Computed values

[r2SCAN+rVV10] atomic Cl adsorbed on fluorinated wurtzite ZnO(10-10), with 11.9 F per nm², coverage 0.75 per nm² (remark: the gap nearly closes, so it's sensitive to the cell and method; the surface is metastable, as it has a lower form; a bond of the surface opens): shortest bond from adsorbate Cl to surface Zn = 2.24 Å